At the hybrid DFT (HSE06) level, an interstitial K atom in inverse spinel Zn2SnO4 [No. 91] shows a nearest-neighbour distance dNN of K (neighbour: O), charge +1 of 2.23 angstrom.